## NaHoS₂(101̄4) (R3̄m)/Ge(110) (Fd3̄m) stack, coincidence cell 2
r2SCAN+rVV10 with HSE06 band edges results
remark: 4f levels left out
valence band offset ΔE_v (positive if lower in Ge): -2.08 eV
conduction band offset ΔE_c (positive if lower in Ge): 0.362 eV

## NbN(100) (Fm3̄m) grown on Sc₂O₂S(0001) (P6₃/mmc)
r2SCAN+rVV10 results
shortest interfacial contact distance: 2.09 Å
interface dipole barrier: -0.455 eV